First-principles data

crystal & space group & case & functional & remark & Zr-91 spin-dipolar hyperfine constant A_dip (A∥ = A_iso + 2A_dip) [MHz] \\
\hline
baddeleyite (ZrO2) & - & Pd-for-Zr substitution, charge -3, spin 1/2, about C1 symmetry, nucleus: Zr with 7 O at 2.06 to 2.32 Å, 2.93 Å from the atom with the most spin & r²SCAN on HSE06 geometries & hardly checked against measurements for such a metal; the isotropic part lacks core polarization; in a test radical the isotropic part was over 25% off the all-electron value & -0.30 \\
HfZrO4 & Pc, no. 7 & Ag-for-Hf substitution, polar orthorhombic phase, Hf and Zr in alternate (001) planes, charge +1, spin 1, about C1 symmetry, nucleus: Zr with 7 O at 2.02 to 2.26 Å, 4.37 Å from the atom with the most spin & PBEsol on HSE06 geometries & hardly checked against measurements for such a metal; a lower, rearranged state exists; the isotropic part lacks core polarization & -0.49 \\